Simulation summary

r2SCAN on HSE06 geometries run on C [Fd-3m], Be on C's site next to a vacancy of C, charge +1, spin 1/2, about Cs symmetry, nucleus: C with 4 C at 1.52 to 1.56 Å, 3.99 Å from the atom with the most spin, mean of 4 alike (remark: may not be the lowest state of this charge; in a test radical the isotropic part was over 25% off the all-electron value) finished: ¹³C Fermi contact term a = 12.8 MHz, b(¹³C) (where A∥ = a + 2b) = 1.94 MHz